orthorhombic La2NbO7Y (Ama2, #40) | rSCAN (remark: doubtful: it includes the strain energy of another functional's geometry) | E_form: -3.68 eV per atom
trigonal AsPd2 (P31m, #157), point defect V_As (q = 0) (site 2 of 2), calculated in a cell of 27 atoms | r²SCAN | electronic density of states near the Fermi level (within about 0.4 eV): 0.409 states/eV per atom
Sn3Si2GeO12 (P2) | SevenNet-0 (machine-learned potential) (remark: doubtful: the cell and its end members may not have kept one structure) | alloy formation enthalpy from the P2 parent compounds SnSiO4 and SnGeO4: 2.308 meV per atom
triclinic AlN3ScY (P1, #1), point defect V_N (q = 0) (next to 3 Al, 2 Sc and 1 Y), 24-atom supercell, elemental reference states | r²SCAN | defect formation energy: 3.74 eV